In7GaSe6S2 [P3m1], neutral S interstitial, 48-atom cell, from the pure elements
functional: r2SCAN+D3(BJ)
E_f: 0.87 eV

wurtz-stannite AgCd2GaSe4, neutral Ag vacancy, 32-atom cell, from the pure elements
functional: PET-MAD-S 1.6 (machine-learned potential)
E_f: 0.72 eV

Pd2TeSe3 [Pc, monoclinic], neutral Pd vacancy (next to 4 Se and 2 Te), 24-atom cell, from the pure elements
functional: PET-OMat-S (machine-learned potential)
E_f: 0.79 eV

ZrNi2Zn3 [P6/mmm, hexagonal], neutral Zr vacancy, 36-atom cell, from the pure elements
functional: HSE06
remark: doubtful: it includes the strain energy of another functional's geometry
E_f: 4.40 eV

Ca5P3H [P6_3/mcm, hexagonal], neutral P vacancy, 36-atom cell, from the pure elements
functional: SOGGA
remark: doubtful: it includes the strain energy of another functional's geometry
E_f: 3.87 eV

Ni2Ge [P-62m, hexagonal], neutral Ni vacancy (12-fold site), 27-atom cell, Ge-rich
functional: optB88-vdW
remark: doubtful: it includes the strain energy of another functional's geometry
E_f: -0.05 eV

WMo3S2Se6 [Pm, monoclinic], neutral Se-on-S antisite (next to 2 Mo and 1 W), 24-atom cell, from the pure elements
functional: SCAN+rVV10
remark: doubtful: it includes the strain energy of another functional's geometry
E_f: 0.49 eV

Ti5Ga2Sn [Fmmm, orthorhombic], neutral Sn-on-Ti antisite (site 3 of 3), 32-atom cell, from the pure elements
functional: PBEsol
E_f: 0.89 eV